DFT results

| Formula | Symmetry | Case | Theory | Result |
|---|---|---|---|---|
| B3As2Sb | I-4m2 | - | PBEsol | θ_D from elastic constants 584.8 K |
| TaCoNiAl | P4mm, tetragonal | - | PBEsol | ρλ figure of merit for basal-plane transport 7.208 10⁻¹⁶ Ω m²; ρλ along the c-axis 19.63 10⁻¹⁶ Ω m²; Poisson's ratio (Hill) 0.300; polycrystalline P-wave velocity 5.608 km s⁻¹; v_t (polycrystal) 2.998 km s⁻¹; θ_D from elastic constants 428.5 K |
| NbIr3 | Pm-3m | on the lattice of HfIr3 | PBEsol | density of electronic states g(E) within roughly 0.2 eV on either side of the Fermi level 0.407 states/eV per atom; mean magnitude of the group velocity on the Fermi surface 5.895 10⁵ m/s; orientationally averaged unscreened plasma frequency 5.372 eV; ρ_0λ averaged over transport directions 12.55 10⁻¹⁶ Ω m² |
| CuAg3Br4 | Pm-3m, cubic | - | r2SCAN | ρ_calc 6.350 g/cm3; avg. NN distance r_NN 2.848 Å; unit-cell edge length a 5.696 Å; average distance between Ag and its 6 nearest neighbours 2.848 Å; average distance between Cu and its 6 nearest neighbours 2.848 Å |